First-principles data

monoclinic Zr<sub>2</sub>CuSi in P2<sub>1</sub>/m, #11 by r2SCAN => nearest neighbours (Cu–Si) 2.37 Å, nearest neighbours (Zr–Cu) 2.74 Å
orthorhombic UNiSi in Pnma, #62 by r2SCAN => nearest neighbours (Ni–Si) 2.39 Å, nearest neighbours (U–Ni) 2.82 Å
monoclinic Ti<sub>2</sub>O<sub>3</sub> in C2/c, #15 by r2SCAN+U => nearest neighbours (Ti–O) 1.93 Å
CsV4S8 in C2 by r2SCAN => nearest neighbours (V–S) 2.24 Å, nearest neighbours (Cs–S) 3.46 Å
FeB-type LaSi by r2SCAN => nearest neighbours (Si–Si) 2.50 Å, nearest neighbours (La–Si) 3.16 Å
Sr7Ca2 in P-31m by r2SCAN => nearest neighbours (Sr–Ca) 4.19 Å, nearest neighbours (Sr–Sr) 4.21 Å
monoclinic Li<sub>2</sub>NiAlO<sub>4</sub> in P2/m, #10 by r2SCAN+U => nearest neighbours (Ni–O) 1.88 Å, nearest neighbours (Al–O) 1.90 Å, nearest neighbours (Li–O) 1.98 Å
cubic Cr<sub>2</sub>MnAl in F-43m, #216 by r2SCAN => nearest neighbours (Cr–Al) 2.64 Å, nearest neighbours (Cr–Mn) 2.64 Å
monoclinic Ba<sub>12</sub>As<sub>5</sub>N<sub>2</sub> in C2/m, #12 by r2SCAN+rVV10 => nearest neighbours (Ba–N) 2.75 Å, nearest neighbours (Ba–As) 3.28 Å
monoclinic Rb<sub>8</sub>Br<sub>4</sub>Cl<sub>3</sub> in C2/m, #12 by r2SCAN+rVV10 => nearest neighbours (Rb–Cl) 3.31 Å, nearest neighbours (Rb–Br) 3.37 Å
rhombohedral Ca<sub>3</sub>CoFeO<sub>6</sub> in R-3c, #167 by r2SCAN+U => nearest neighbours (Co–O) 1.92 Å, nearest neighbours (Fe–O) 2.06 Å, nearest neighbours (Ca–O) 2.34 Å
hexagonal CsUS<sub>2</sub> in P6<sub>3</sub>/mmc, #194 by r2SCAN+rVV10 => nearest neighbours (U–S) 2.83 Å, nearest neighbours (Cs–S) 3.47 Å
tetragonal Y<sub>3</sub>Al<sub>2</sub> in P4<sub>2</sub>/mnm, #136 by r2SCAN => nearest neighbours (Al–Al) 2.76 Å, nearest neighbours (Y–Al) 3.07 Å
monoclinic UICl<sub>3</sub> in C2/m, #12 by r2SCAN+rVV10 => nearest neighbours (U–Cl) 2.65 Å, nearest neighbours (U–I) 2.89 Å
monoclinic KCo(SeO<sub>4</sub>)<sub>2</sub> in C2/m, #12 by r2SCAN+U => nearest neighbours (Co–O) 1.96 Å
monoclinic BaSr<sub>5</sub> in C2/m, #12 by r2SCAN => nearest neighbours (Sr–Sr) 4.17 Å, nearest neighbours (Ba–Sr) 4.21 Å
monoclinic Ba<sub>8</sub>Mg<sub>2</sub>Ag in C2/m, #12 by r2SCAN => nearest neighbours (Ba–Ag) 3.44 Å, nearest neighbours (Ba–Mg) 3.70 Å
orthorhombic SrLaGa in Cmcm, #63 by r2SCAN => nearest neighbours (Ga–Ga) 2.64 Å, nearest neighbours (La–Ga) 3.23 Å, nearest neighbours (Sr–Ga) 3.46 Å
monoclinic Sr<sub>3</sub>CuN<sub>2</sub> in C2/c, #15 by r2SCAN => nearest neighbours (Cu–N) 1.89 Å, nearest neighbours (Sr–N) 2.55 Å
monoclinic Cs<sub>5</sub>N<sub>2</sub>I<sub>4</sub> in P2/m, #10 by r2SCAN+rVV10 => nearest neighbours (N–N) 1.16 Å, nearest neighbours (Cs–N) 2.99 Å, nearest neighbours (Cs–I) 3.86 Å
monoclinic Ca<sub>3</sub>La<sub>4</sub>Co<sub>2</sub> in C2/m, #12 by r2SCAN => nearest neighbours (La–Co) 2.55 Å, nearest neighbours (Ca–Co) 2.91 Å, nearest neighbours (Ca–La) 3.87 Å
monoclinic LiTl<sub>3</sub>Np<sub>2</sub>S<sub>6</sub> in C2/m, #12 by r2SCAN+rVV10 => nearest neighbours (Np–S) 2.69 Å, nearest neighbours (Li–S) 2.75 Å, nearest neighbours (Tl–S) 3.17 Å
Zr4PtSi in P4/mcc by r2SCAN => nearest neighbours (Pt–Pt) 2.71 Å, nearest neighbours (Si–Si) 2.71 Å, nearest neighbours (Zr–Si) 2.82 Å
Ti2Pd4In3 in C2/m by r2SCAN => nearest neighbours (Pd–In) 2.62 Å, nearest neighbours (Ti–Pd) 2.64 Å